First-principles data

ordered Hf₀.₂₅Ti₀.₇₅N (space group P4/mmm) by PBE => lattice parameter a 3.076 Å, c lattice constant 8.660 Å, crystal density 7.661 g cm⁻³, average distance from each atom to its closest neighbor 2.104 Å, shortest nearest-neighbor distance 2.042 Å
WReS₄ (space group Cm) by PBEsol => DOS near EF (about ±0.2 eV) 0.423 states/eV per atom